| formula | symmetry | case | theory | remark | result |
|---|---|---|---|---|---|
| calcium fluoride (CaF2) | Fm-3m, cubic | cubic fluorite phase, [100] tensile loading, zero lateral and shear stresses | DFT (r2SCAN) | past the first instability in r2SCAN | true stress at 57.5% tensile strain 40.9 GPa; true stress at 60% tensile strain 40.5 GPa |
| amorphous In-Ga-Zn oxide (In:Ga:Zn = 2:1:1) | - | In atom (bonded to 5 O; 3.81 Å from the defect) at interstitial H (charge -1; as H on metal; nearest metals In at 1.9 Å, In at 2.0 Å, Ga at 3.2 Å, Ga at 3.3 Å and In at 3.3 Å) | LAK on r2SCAN geometries | such values missed their lab check, which had only other elements; a learned potential made the glass; usually not the lowest form at this charge | quadrupole coupling constant C_Q of ¹¹⁵In 203 MHz |
| gas-phase reaction AlMe2(dmp) → AlMe2 + dmp | - | dmp: 3-dimethylaminopropyl | a collision-limit estimate on CCSD(T)//PBE0-D3(BJ) | not checked against measurements | upper-bound log10 k(p→∞) at 200 °C, with k in s⁻¹ -26.7; upper-bound log10 k(p→∞) at 300 °C, with k in s⁻¹ -18.4; upper-bound log10 k(p→∞) at 400 °C, with k in s⁻¹ -12.6 |
| the gas-phase reaction Fe(CO)4(thf) → Fe(CO)3(thf) + CO | - | thf: tetrahydrofuran | a collision-limit estimate on CCSD(T)//PBE0-D3(BJ) | not checked against measurements; a ground state's spin is unsure; a large T1 diagnostic; the program warned about an electronic state | upper-bound log10 k(p→∞) at 200 °C, with k in s⁻¹ 5.8; upper-bound log10 k(p→∞) at 300 °C, with k in s⁻¹ 8.2; upper-bound log10 k(p→∞) at 400 °C, with k in s⁻¹ 9.9 |
| polar o-phase (Pca21) ZrO2 (010) film with 6 layers of metal ions and vacuum on both sides | - | polar axis along c, clean surfaces | HSE06 on r2SCAN+rVV10 geometries | this method missed its lab check; the k-mesh can miss a band edge | bulk-referenced ionization potential (average of the two surfaces) 8.41 eV |
| gas-phase dissociative ionization e⁻ + Si(nPr)Cl3 → Si(nPr)Cl2⁺ + Cl + 2 e⁻ | - | - | r2SCAN-D4//ωB97X-D3(BJ) | not checked against measurements | thermochemical reaction threshold ΔE(0 K) 11.77 eV |
| LiPdIn2 | Fm-3m, cubic | r2SCAN-optimized geometry | r2SCAN+SOC + Boltzmann transport with a constant mean free path | not checked against measurements | transverse orbital magnetoresistance Δρ/ρ at Bλ = 100 T nm (averaged over three axes) 0.77 %; transverse orbital magnetoresistance Δρ/ρ at Bλ = 1000 T nm (averaged over three axes) 23 %; longitudinal orbital magnetoresistance Δρ/ρ at Bℓ = 100 T nm, averaged over three axes 0.43 %; longitudinal orbital magnetoresistance Δρ/ρ at Bℓ = 1000 T nm, averaged over three axes 17 % |
| gas-phase dissociative electron attachment e⁻ + AlMe2(iPr) → AlMe2 + iPr⁻ | - | - | r2SCAN-D4//ωB97X-D3(BJ) | not checked against measurements | thermochemical reaction threshold ΔE(0 K) 3.15 eV |
| the gas-phase dissociative ionization e⁻ + SbBr2 → SbBr + Br⁺ + 2 e⁻ | - | - | CCSD(T)//ωB97X-D3(BJ) | not checked against measurements | thermochemical reaction threshold ΔE(0 K) 14.25 eV |
| β-Si3N4(0001) with 6.0 NH2 and 6.0 NH per nm² | - | band of the scissor of NH2 bonded to Mo and Si (one mode per cell) at the reacting site after the step Mo(CO)6 → Mo(CO)5* + CO, 1.5 nm² cell | rev-vdW-DF2 | not checked against measurements; the product may have lower forms | out-of-plane IR intensity per cell 0.9 km/mol |
| a-InGaZnO4 with OH coverage of 6.9 nm⁻² | - | N atom (bonded to 2 C and Ta, and to Ga of the surface) of intact adsorbed Ta(NMe2)5, at a coverage of 0.86/nm² | HSE06 ΔSCF on r2SCAN+rVV10 geometries | not checked against measurements; one small patch, and a learned potential made the glass; the surface is metastable, as it has a lower form; at best metastable, as a reacted form is lower | core-level N 1s binding-energy shift (relative to N bonded to 2 C and Ta in gaseous Ta(NMe2)5, 1.45, 1.45 and 2.04 Å from its heavy neighbours) 0.21 eV |
| the aqueous cleavage of the Si-N bond of Si(SiH3)(NH2)2-NHSiH3 (a cluster model of silicon-rich nitride) by F⁻ | - | 3 further explicit waters, etchant at 1 mol/L, associative path | ωB97M-V/C-PCM//B3LYP-D4 | this method missed its lab check; in ωB97M-V/SMD it lies below a neighboring minimum, so is no barrier from that side | free energy of the hydrogen-transfer transition state TS2 with respect to the isolated reactants at 25 °C 65.4 kJ mol⁻¹ |